With DFT-PBE, we obtain for trigonal B2NP (P3m1, No. 156) (remark: without LO-TO splitting) a highest zone-center phonon frequency of 954 cm⁻¹.

With DFT-PBEsol, we obtain for delafossite CuRhO2 (+1.5% equibiaxial strain in (0001)) (remark: without LO-TO splitting) a highest zone-center phonon frequency of 695 cm⁻¹.